Calculated properties

When thermal ALD of ScSi on Sc/Si-terminated ScSi(010) (axes c < a < b) from Sc(MeCp)3, then SiH3N(CH3)2 (doses: 10 Pa for 2 s then 100 Pa for 10 s, with 5 s purges) is calculated with a mean-field microkinetic model on RPBE//rev-vdW-DF2 (worse than guessing on published processes) (remark: this model missed its lab check; the model has no silicide that is richer in Si; growth from the precursor alone may be false; the precursor already loosens a ligand as it lands; the model has no sink for the precursor's carbon, so any that stays limits growth; no growth of ScSi; that may be false, as this functional puts deposition too far uphill), the net Sc gain per ALD cycle at a substrate temperature of 100 °C is 0.00 atoms/nm² and the net Sc gain per ALD cycle at a substrate temperature of 200 °C is 0.00 atoms/nm².